{"compound": "Ti-Cu-Al compound Ti2CuAl3", "space_group": "P6_3/mmc", "system": "(10-10) facet, 4.4 Å slab", "method": "DFT-r2SCAN", "computed energy band gap [eV]": 0.00}
{"compound": "zinc lead silicide ZnPbSi", "space_group": "F-43m", "method": "DFT-PBEsol", "computed energy band gap [eV]": 0.00}
{"compound": "Ca-La-Ag-Al compound CaLa2Ag2Al7", "space_group": "R3m", "method": "DFT-HSE06", "computed energy band gap [eV]": 0.00}
{"compound": "Mg3H4Si2O9", "space_group": "P31m", "method": "DFT (LDA)", "computed energy band gap [eV]": 4.25}
{"compound": "Sb2STe2", "space_group": "R-3m", "method": "TM", "remark": "doubtful: the gap is so narrow that the bands may be crossed or inverted", "computed energy band gap [eV]": 0.12}
{"compound": "CaIrSn3", "space_group": "I4mm", "system": "(100) surface, 9.5 Å film", "method": "DFT-HSE06", "computed energy band gap [eV]": 0.00}
{"compound": "ZnSiO3 (11-20) surface", "space_group": "R3m", "system": "11.0 Å slab", "method": "sX-LDA", "computed energy band gap [eV]": 4.52}
{"compound": "ordered Rb0.4Na0.6Br (010) surface", "space_group": "C2/m", "system": "8.9 Å slab", "method": "r²SCAN+D3(BJ)-ATM", "computed energy band gap [eV]": 4.15}
{"compound": "ordered ScAs0.5Sb0.5 (11-20) surface", "space_group": "R-3m", "system": "5.9 Å slab", "method": "DFT-HSE06", "computed energy band gap [eV]": 0.00}
{"compound": "Rh-Pt-Bi compound RhPt2Bi4", "system": "(001) surface slab, ca. 12 Å thick, in the ordered crystal's own setting, outermost Bi sites occupied by As", "method": "DFT-HSE06", "computed energy band gap [eV]": 0.00}
{"compound": "Ag-Zn-Ga compound AgZn2Ga", "space_group": "P4/mmm", "system": "(110) facet, 9.6 Å slab", "method": "HISS", "computed energy band gap [eV]": 0.00}
{"compound": "Sc3RhNi2Sn3", "system": "(10-10) film, about 13 Å thick (on the ordered crystal's own axes), with Y for the outermost Sc", "method": "DFT-r2SCAN", "computed energy band gap [eV]": 0.00}